compound	symmetry	case	functional	remark	highest zone-center phonon frequency [cm-1]
CrTiNbN₃	#156	-	PET-OMat-S (machine-learned potential)	without LO-TO splitting	566
GeBiSbTe₄	-	nanosheet	LDA	without LO-TO splitting	188